Calculated properties

With GGA-PBEsol, we obtain for In_Sn in ordered Sn0.5Ge0.5Se2 [I-4, No. 82] (1/5 substitution) (remark: doubtful: it includes the strain energy of another functional's geometry) a ΔE_sub of 0.22 eV.